First-principles data

According to LAK on r²SCAN geometries, an O atom (bonded to 1 In, 2 Ga and 1 Zn; 2.65 Å from the defect) at an O vacancy holding two H (charge +2; as one H on metal and a hydroxyl; the missing O was bonded to 2 Ga and 1 Zn; nearest metals Ga at 2.0 Å, Zn at 2.1 Å, Ga at 2.5 Å, Ga at 3.1 Å and In at 3.4 Å) in InGaZnO4 (amorphous) (remark: such values missed their lab check; a learned potential made the glass) has a nuclear quadrupole coupling constant C_Q of ¹⁷O of 2.98 MHz.